Simulation summary

Calculations on BiMoN3 [C2/c, no. 15] with DFT (PBEsol) yield a strong-absorption onset (α = 10 μm⁻¹) of 1.730 eV, a R(589 nm) of 40.14 %, a refractive index n (λ = 589 nm) of 4.142, a k at 589 nm of 1.112, a refractive index n (λ = 193 nm) of 1.910 and a k at 193 nm of 2.280.
Calculations on a neutral yttrium vacancy in BaYCu2Ge2 [P-3m1, no. 164] (24 atoms per supercell) with DFT (r2SCAN) yield a D(E) averaged from about 0.4 eV below to about 0.4 eV above EF of 0.457 states/eV per atom.
Calculations on a (100)-oriented surface of Ta3W2Mo [P2/m, no. 10] (t_film = 5.6 Å) with vdW-DF3-opt2 yield a WF of 4.15 eV.
Calculations on the (110) surface of V2Ru2Ga [Cmcm] (8.9 Å film) with DFT (r2SCAN) yield a surface formation energy of 2.86 J m-2.
Experiment gives undoped MgSiO3 (enstatite, Pbca) a band gap of 8.8 eV (300 K, normal-incidence specular reflectance). Calculations on a substitutional antimony impurity at the silicon site in high-pressure clinoenstatite (MgSiO3) (1/12 substitution) with DFT (r2SCAN) yield a calculated largest eigenvalue gap in the neighborhood of the Fermi level of 2.636 eV and a calculated HOMO-LUMO energy gap ΔEHL of 1.074 eV.
With DFT (PBEsol), we obtain for ZrNb3Al2C2 [P3m1] an elastic stiffness constant C33 of 283.6 GPa, an elastic stiffness constant C44 of 130.5 GPa, a Poisson's ratio (Voigt–Reuss–Hill average) of 0.225, a polycrystalline longitudinal sound velocity of 7.167 km s⁻¹, a vt (polycrystal) of 4.272 km s⁻¹ and a θD from elastic constants of 571.9 K.
With DFT (r2SCAN), we obtain for a (100)-oriented surface of Y2CuSe [Cmcm, no. 63] (t_film = 15.4 Å) a WF of 2.85 eV.
Measurements on undoped Ga2O3 (α, corundum, R-3c) find a band gap of 5.1 eV. Calculations on a substitutional iridium impurity at the gallium site in corundum-type Ga2O3 (1/16 substitution) with hybrid DFT (HSE06) (remark: doubtful) yield a calculated largest eigenvalue gap in the neighborhood of the Fermi level of 2.718 eV.